Within HSE06, N-on-O substitution close to the Al2O3/Al0.25Ga0.75N(0001) heterointerface (0.7 Å into the amorphous Al2O3 from interface 1, the Ga face, (0001), of Al0.25Ga0.75N against Al2O3, at a site bonded to 2 Al + 1 Ga, Fermi level at the VBM of Al0.25Ga0.75N, against N2 molecules and O2 molecules) (remark: one site in one model; not checked against measurements) is found to have a formation energy of the +2 charge state of 3.18 eV, a formation energy of the +1 charge state of 3.76 eV, a formation energy of the 0 charge state of 5.10 eV and a formation energy of the -1 charge state of 7.54 eV.
atomic N on the (0001) facet of Ru precovered with 1.9 MeCp ligands per square nanometre (1.59 nm² cell) was studied in RPBE//rev-vdW-DF2 (remark: the same calculation in rev-vdW-DF2 missed its lab check on clean surfaces), where its E_form using NH3 gas and H2 gas as references equals 0.05 eV.
Within HSE06, missing N atom near the interface of a Si3N4 film on GaN(1-100) (0.5 Å into the GaN from interface 2, at a site bonded to 3 Ga + 1 Si, Fermi level at the VBM of GaN, against N2 molecules) (remark: one site in one model; includes a wider rearrangement of the stack; not converged with the cell's size; not checked against measurements) is found to have a formation energy of the +3 charge state of -0.89 eV and a formation energy of the +2 charge state of 0.86 eV.
F on O's site in amorphous InGaZnO4 (cooled at 3 K/ps) (at an O site originally bonded to Zn at 1.96 Å, Ga at 2.02 Å, In at 2.19 Å, In at 2.26 Å, Fermi level at the conduction band minimum, against ½F2 and ½O2) was studied in DD-PBE0 (remark: a learned potential made the glass; not checked against measurements; one site in one model), where its energy required to form the defect in charge state +1 equals -0.37 eV.
an O vacancy near the interface of amorphous Al2O3 on monolayer MoS2 (5.3 Å into the amorphous Al2O3 from interface 2, at a site bonded to 3 Al, Fermi level at the VBM of monolayer MoS2, against O2 molecules) was studied in r2SCAN+rVV10 (remark: one site in one model; not checked against measurements), where its formation energy of the +1 charge state equals 5.01 eV and its formation energy of the 0 charge state equals 6.86 eV.
Within r2SCAN+rVV10//rev-vdW-DF2, SiH2CH3 on Ni/Si-terminated NiSi(111) + 1.9 dmap/nm² precoverage (1.54 nm² cell, dmap: 1-dimethylamino-2-propoxide) (remark: the same calculation in rev-vdW-DF2 missed its lab check on clean surfaces; the layer has a lower arrangement that the search missed) is found to have a formation energy taking CH4(g), SiH4(g) and H2(g) as reference states of -0.70 eV.
Ni(Me-amd) adsorbed on Si-terminated NiSi2(111) precovered with 5.2 Cl per nm² (1.15 nm² cell, Me-amd: N,N'-dimethylacetamidinate) was studied in r2SCAN+rVV10//rev-vdW-DF2 (remark: the same calculation in rev-vdW-DF2 missed its lab check on clean surfaces), where its formation energy relative to Ni(s), CH4(g), NH3(g) and H2(g) equals 2.70 eV and its E_ads − E_ads(clean surface), positive if weaker equals -0.10 eV.
Ti(CH2)Cl3 adsorbed on Si/Ti-terminated Ti5Si3(0001) was studied in r2SCAN+rVV10//rev-vdW-DF2 (remark: the same calculation in rev-vdW-DF2 missed its lab check; run without spin, with rev-vdW-DF2's change with spin added; the program warned about an electronic state), where its formation energy relative to Ti(s), CH4(g), HCl(g) and H2(g) equals -6.01 eV.
Within rev-vdW-DF2, SiICH3 adsorbed on Si-terminated C49-TiSi2(021) (axes a < c < b) (remark: this method missed its lab check; some starts fell apart, so it may be short-lived) is found to have a ΔE_form (ref. CH4(g), SiH4(g), HI(g), H2(g)) of -1.40 eV.
a vacant N site near the interface of SiO2 on both polar faces of Al0.25Ga0.75N (5.8 Å into the Al0.25Ga0.75N from interface 2, the N face, (000-1), of Al0.25Ga0.75N against SiO2, at a site bonded to 2 Al + 2 Ga, Fermi level at the VBM of Al0.25Ga0.75N, against N2 molecules) was studied in HISS (remark: one site in one model; includes a wider rearrangement of the stack; not converged with the cell's size; an unsure charge correction; not checked against measurements), where its formation energy of the +3 charge state equals -0.88 eV.
Within HSE06, a Ga vacancy near the interface of SiO2 on the polar faces of GaN (6.0 Å into the GaN from interface 1, the Ga face, (0001), of GaN against SiO2, at a site bonded to 4 N, Fermi level at the VBM of GaN, against α-Ga) (remark: one site in one model; not converged with the cell's size; an unsure charge correction; a hybrid's energy for a metal is a doubtful reference; not checked against measurements) is found to have a formation energy of the -2 charge state of 10.99 eV and a formation energy of the -3 charge state of 13.17 eV.
Within HISS, Ga-vacancy defect near the interface of a pseudomorphically strained Al0.25Ga0.75N epilayer on GaN(0001) (3.6 Å into the GaN from interface 1, the Ga face, (0001), of GaN against Al0.25Ga0.75N, at a site bonded to 4 N, Fermi level at the VBM of GaN, against α-Ga) (remark: one site in one model; a hybrid's energy for a metal is a doubtful reference; not checked against measurements) is found to have a formation energy of the 0 charge state of 8.01 eV, a formation energy of the -1 charge state of 9.78 eV, a formation energy of the -2 charge state of 12.06 eV and a formation energy of the -3 charge state of 14.76 eV.
Within r2SCAN, interstitial C near the interface of nitrided SiO2 on the polar faces of 4H-SiC (0.6 Å into the amorphous SiO2 from interface 2, the C face, (000-1), of 4H-SiC against nitrided SiO2, bonded to 2 C at charge +2, bonded to 1 C + 3 Si at charge -2, Fermi level at the VBM of 4H-SiC, against graphite) (remark: one site in one model; its depth differs with its charge; not checked against measurements) is found to have a formation energy of the -2 charge state of 8.36 eV.
Co(CO) adsorbed on Al/Co-terminated CoAl(110) precovered with 6.6 CO per nm² (0.91 nm² cell) was studied in rev-vdW-DF2 (remark: this method missed its lab check on clean surfaces), where its formation energy relative to Co(s), CH4(g), H2O(g) and H2(g) equals 2.55 eV and its E_ads − E_ads(clean surface), positive if weaker equals 0.61 eV.
Within HISS, Ga on Si's site near the interface of amorphous SiO2 on amorphous InGaZnO4 (5.7 Å into the amorphous SiO2 from interface 1, at a site bonded to 4 O, Fermi level at the VBM of amorphous InGaZnO4, against α-Ga and Si) (remark: one site in one model; a hybrid's energy for a metal is a doubtful reference; not checked against measurements) is found to have a formation energy of the +1 charge state of 6.29 eV, a formation energy of the 0 charge state of 6.81 eV and a formation energy of the -1 charge state of 7.92 eV.
Within RPBE//rev-vdW-DF2, atomic nitrogen adsorbed on molybdenum (321) with NH preadsorbed at 14.4 per nm² (1.11 nm² cell) (remark: the same calculation in rev-vdW-DF2 missed its lab check on clean surfaces; the layer rearranges into a higher form than its reference, and a lower one may exist; the search may have missed a lower arrangement of the layer) is found to have an E_form using NH3 gas and H2 gas as references of 0.12 eV and an E_ads − E_ads(clean surface), positive if weaker of 0.62 eV.
H_i in the interface region of Al2O3 on As-terminated GaAs(001) (4.4 Å into the amorphous Al2O3 from interface 1, the upper As-terminated (001) face of GaAs against Al2O3, bonded to 1 O at charge +1, bonded to 1 Al at charge -1, Fermi level at the VBM of GaAs, against H2 molecules) was studied in HSE06 (remark: one site in one model; not checked against measurements), where its formation energy of the +1 charge state equals 0.27 eV.
Within r2SCAN, O_i near the a-Al2O3/a-SiO2 interface (0.1 Å into the amorphous SiO2 from interface 2, bonded to 1 Al + 1 O at charge +1, bonded to 3 Al at charge -2, Fermi level at the VBM of amorphous Al2O3, against O2 molecules) (remark: one site in one model; not checked against measurements) is found to have a formation energy of the 0 charge state of 0.69 eV, a formation energy of the -1 charge state of 1.43 eV and a formation energy of the -2 charge state of 2.04 eV.
Within optB88-vdW//rev-vdW-DF2, Ni-terminated δ-Ni2Si(100) (axes b < a < c) precovered with 11.5 Si per nm² with adsorbed atomic H (1.05 nm² cell) (remark: the same calculation in rev-vdW-DF2 missed its lab check on clean surfaces; the surface itself rearranges; the layer rearranges into a higher form than its reference, and a lower one may exist) is found to have an energy of formation from H2(g) of -0.60 eV and an E_ads − E_ads(clean surface), positive if weaker of -0.38 eV.
Within HISS, a near-interfacial H_i defect in the a-HfO2/single-layer MoS2 heterostructure (0.4 Å into the monolayer MoS2 from interface 2, bonded to 1 O at charge +1, bonded to 1 Hf at charge -1, Fermi level at the VBM of monolayer MoS2, against H2 molecules) (remark: one site in one model; not checked against measurements) is found to have a formation energy of the +1 charge state of -2.99 eV, a formation energy of the 0 charge state of 1.41 eV and a formation energy of the -1 charge state of 3.46 eV.
AlH(dmap) adsorbed on Ni(111) (dmap: 1-dimethylamino-2-propoxide) was studied in rev-vdW-DF2 (remark: this method missed its lab check; some starts fell apart, so it may be short-lived), where its formation energy relative to Al(s), CH4(g), H2O(g), NH3(g) and H2(g) equals 2.34 eV.
Within HSE06, V_O near the interfaces of an Al2O3/SiO2 bilayer on Si(001) (0.9 Å into the amorphous SiO2 from interface 4, the lower (001) face of Si against SiO2, at a site bonded to 2 Si, Fermi level at the VBM of Si, against O2 molecules) (remark: one site in one model; not checked against measurements) is found to have a formation energy of the 0 charge state of 5.15 eV.
Within DD-PBE0, oxygen interstitial (O_i) in amorphous In-Zn oxide with In:Zn = 5:1 (at a site where it rests at charge 0 as a peroxide ion, with O bonded to In at 2.19 Å, In at 2.20 Å, In at 2.64 Å, and O bonded to In at 2.13 Å, In at 2.29 Å, Fermi level at the conduction band minimum, against ½O2) (remark: a learned potential made the glass; not checked against measurements, and a related check on crystals missed; a single hole may be bound too weakly; one site in one model; a lower form of another sort isn't counted) is found to have an energy required to form the defect in charge state -1 of 0.33 eV.
C2H5 adsorbed on Rh(111) precovered with 5.0 I per nm² (1.01 nm² cell) was studied in rev-vdW-DF2 (remark: this method missed its lab check on clean surfaces), where its E_form using CH4 gas and H2 gas as references equals 1.52 eV and its E_ads − E_ads(clean surface), positive if weaker equals 0.57 eV.
Within HSE06, V_O in amorphous Sn-Zn-O (Sn:Zn = 1:1 at. ratio) (mean over 4 sites with 1 Sn + 2 Zn around the O site, Fermi level at the conduction band minimum, against ½O2) (remark: a learned potential made the glass; not checked against measurements) is found to have an energy required to form the defect in charge state +2 of 2.73 eV.
F on O's site in amorphous In-Zn oxide (In:Zn = 1:2) (at an O site originally bonded to Zn at 1.95 Å, In at 2.15 Å, In at 2.23 Å, Zn at 2.46 Å, In at 2.48 Å, Fermi level at the conduction band minimum, against ½F2 and ½O2) was studied in HSE06 (remark: a learned potential made the glass; not checked against measurements; one site in one model), where its energy required to form the defect in charge state +1 equals -1.87 eV.
CH3CH2O adsorbed on Ir(111) precovered with 1.9 (Cp) per nm² (1.61 nm² cell) was studied in RPBE//rev-vdW-DF2 (remark: the same calculation in rev-vdW-DF2 missed its lab check on clean surfaces; the layer has a lower arrangement that the search missed), where its formation energy taking CH4(g), H2O(g) and H2(g) as reference states equals 2.77 eV.
Ru(PF3) adsorbed on Ru/Si-terminated CsCl-type RuSi(110) precovered with 14.4 Si per nm² (0.97 nm² cell) was studied in r2SCAN+rVV10//rev-vdW-DF2 (remark: the same calculation in rev-vdW-DF2 missed its lab check on clean surfaces; an adsorbed state may be short-lived), where its formation energy relative to Ru(s), HF(g), PH3(g) and H2(g) equals -4.05 eV and its E_ads − E_ads(clean surface), positive if weaker equals -2.49 eV.
a Si vacancy near the interface of Si2N2O on Si(001) (2.3 Å into the Si from interface 1, at a site bonded to 4 Si, Fermi level at the VBM of Si, against Si) was studied in HSE06 (remark: one site in one model; a nearby site is lower; a lower state of another sort isn't counted; includes a wider rearrangement of the stack; not checked against measurements), where its formation energy of the +1 charge state equals 2.33 eV.
missing O atom near the interface of amorphous HfO2 with amorphous Al2O3 (0.9 Å into the amorphous HfO2 from interface 1, at a site bonded to 1 Al + 2 Hf, Fermi level at the VBM of amorphous HfO2, against O2 molecules) was studied in r2SCAN (remark: one site in one model; not checked against measurements), where its formation energy of the 0 charge state equals 6.66 eV.
cyclo[CH(Si)CHCHCHCH] adsorbate on the Si-terminated (110) surface of Mo5Si3 was studied in rev-vdW-DF2 (remark: this method missed its lab check; some starts fell apart, so it may be short-lived), where its formation energy taking SiH4(g), CH4(g) and H2(g) as reference states equals 4.70 eV.
Cu(P(CH3)3)Cp adsorbed on Al/Cu-terminated η2-CuAl(001) (axes b < c < a) was studied in optB88-vdW//rev-vdW-DF2 (remark: the same calculation in rev-vdW-DF2 missed its lab check), where its formation energy (against Cu(P(CH3)3)Cp(g)) equals -2.07 eV and its formation energy relative to Cu(s), CH4(g), PH3(g) and H2(g) equals 5.63 eV.